Q: What does GFN1-xTB (tight binding) give for PbGe2Si5 (Pmm2, No. 25) (under an applied pressure of 8 GPa)?
A: The cell volume per atom is 22.6 Å³ per atom.